DFT results

the (110) NbCo4Al5 surface (space group P4/mmm) (6.0-Å-thick slab) was studied in PBEsol, where its mean density of states in a window of roughly ±0.2 eV centred on E_F equals 0.908 states/eV per atom.
the (001) Au4Si surface (space group C2221) (3.9-Å-thick slab) was studied in LDA, where its mean density of states in a window of roughly ±0.2 eV centred on E_F equals 0.287 states/eV per atom.